bare copper(111), reaction Ru(EtCp)2 → Ru(EtCp)* + EtCp* (Ru(EtCp)2 = bis(ethylcyclopentadienyl)ruthenium) at a full inhibitor layer of butyltrihydroxysilane (bound by Si(nBu)(OH)3 → SiC4H11O3* + ½ H2; 5.4 per nm²), surface cell area 1.48 nm², p = 10 Pa
functional: transition-state theory on r2SCAN+rVV10
remark: not checked against measurements; a surface atom is drawn up, over an unknown barrier; from a constrained structure, not a true saddle; the reference layer relaxed to a lower form; with estimated vibrations
lg(A/s⁻¹) for the forward reaction of the adsorbed reactant, T = 250 °C: 13.9
lg(k/s⁻¹) for the reaction starting from the adsorbed state, 250 °C: -30.8

bare TiN(100), reaction Mo(cht)(CO)3 → C10H7MoO3* + H* (by C-H scission, on the surface's metal atoms; Mo(cht)(CO)3 = tricarbonyl(cycloheptatriene)molybdenum) at a full inhibitor layer of bis(dimethylamino)dimethylsilane (bound by SiMe2(NMe2)2 → SiC4H12N* + C2H6N*; 1.1 per nm²), 1.78 nm² cell, gas at 10 Pa
functional: transition-state theory on r2SCAN+rVV10
remark: not checked against measurements; with estimated vibrations
lg(A/s⁻¹) for the forward reaction of the adsorbed reactant, T = 250 °C: 13.1

amorphous SiO2 film surface with an areal OH density of 4.1/nm², reaction O-H* + CoCp(CO)2 → O-Co(CO)2* + CpH (CoCp(CO)2 = dicarbonyl(cyclopentadienyl)cobalt) at a full inhibitor layer of (dimethylamino)trimethylsilane (bound by SiMe3(NMe2) + H* → SiC3H9* + C2H7N; 2.8 per nm²), surface cell area 1.45 nm², p = 10 Pa
functional: transition-state theory on r2SCAN+rVV10
remark: not checked against measurements; a higher saddle may lie on the way; one patch of a glass that a learned potential made; the slab has a lower form; with estimated vibrations
lg(A/s⁻¹) for the forward reaction of the adsorbed reactant, T = 250 °C: 12.8

bare ruthenium(0001), reaction [C6H15O3Si]* + HfCp2Me2 → Me* + [C6H15O3Si]Hf(C5H5)2Me* (HfCp2Me2 = bis(cyclopentadienyl)dimethylhafnium) at a full inhibitor layer of trimethoxy(propyl)silane (bound by Si(nPr)(OMe)3 → SiC6H15O3* + ½ H2; 1.9 per nm²), less one molecule per cell,, surface cell area 1.57 nm², p = 10 Pa
functional: transition-state theory on r2SCAN+rVV10
remark: not checked against measurements; from a constrained structure, not a true saddle; with estimated vibrations
lg(A/s⁻¹) for the forward reaction of the adsorbed reactant, T = 250 °C: 13.1
lg(k/s⁻¹) for the reaction starting from the adsorbed state, 250 °C: -4.1

bare tungsten(110), reaction AlCl3 → AlCl2* + Cl* at a full inhibitor layer of aniline (bound by aniline → C6H6N* + ½ H2; 2.7 per nm²), surface cell area 1.48 nm², p = 10 Pa
functional: transition-state theory on r2SCAN+rVV10
remark: not checked against measurements; the inhibitors move aside, over an unknown barrier; with estimated vibrations
lg(A/s⁻¹) for the forward reaction of the adsorbed reactant, T = 250 °C: 13.1
lg(k/s⁻¹) for the reaction starting from the adsorbed state, 250 °C: 3.7

amorphous HfO2 with 6.7 OH per nm², reaction O-[C3H9Si]* + LaCp3 → O-La(C5H5)2* + [C3H9Si]C5H5 (LaCp3 = tris(cyclopentadienyl)lanthanum) at a full inhibitor layer of (dimethylamino)trimethylsilane (bound by SiMe3(NMe2) + H* → SiC3H9* + C2H7N; 2.5 per nm²), less one molecule per cell,, 1.19 nm² cell, gas at 10 Pa
functional: transition-state theory on r2SCAN+rVV10
remark: not checked against measurements; a spectator ligand has slipped on or left its metal; one patch of a glass that a learned potential made; with estimated vibrations
lg(A/s⁻¹) for the forward reaction of the adsorbed reactant, T = 250 °C: 13.1
lg(k/s⁻¹) for the reaction starting from the adsorbed state, 250 °C: -11.8

bare C54-TiSi2(001), reaction MoCl5 → MoCl4* + Cl* at a full inhibitor layer of aniline (bound by aniline → C6H6N* + H*; 4.5 per nm²), 1.57 nm² cell, gas at 10 Pa
functional: transition-state theory on r2SCAN+rVV10
remark: not checked against measurements; from a constrained structure, not a true saddle; other bonds change too; the adsorbed precursor is ionized, so this holds only at about one per cell; the inhibitors move aside, over an unknown barrier; the slab has a lower form; the top may be a constrained point on the way into the layer; with estimated vibrations
lg(A/s⁻¹) for the forward reaction of the adsorbed reactant, T = 400 °C: 10.7
lg(k/s⁻¹) for the reaction starting from the adsorbed state, 400 °C: -7.0

amorphous WO3 with 4.1 OH per nm² (a model of tungsten's native oxide), reaction Mo(NMe2)4 → Mo(NMe2)3* + NMe2* (Mo(NMe2)4 = tetrakis(dimethylamido)molybdenum), 1.46 nm² cell, gas at 10 Pa
functional: transition-state theory on r2SCAN+rVV10
remark: this method missed its lab check on sticking probabilities; from a constrained structure, not a true saddle; its electronic state is in doubt; one patch of a glass that a learned potential made; with estimated vibrations
lg(A/s⁻¹) for the forward reaction of the adsorbed reactant, T = 250 °C: 14.3
lg(k/s⁻¹) for the reaction starting from the adsorbed state, 250 °C: 9.9